Calculated properties

- Ti4PbSn (space group P-6m2), on the lattice of Ti4GaSn: DFT (r2SCAN) reflectance at 589 nm 51.76 %, index of refraction n for 589 nm light 3.486, k at 589 nm 2.963, index of refraction n for 193 nm light 2.005, k at 193 nm 2.008
- CdSZr3 (space group No. 63): DFT (LDA) D(E) averaged from about 0.2 eV below to about 0.2 eV above EF 0.926 states/eV per atom
- Ga3La2Pd4Si (space group No. 115): HISS calculated band gap 0.00 eV
- GaAlAsSb (space group Pmc21): DFT (r2SCAN) heat of formation -0.35 eV/atom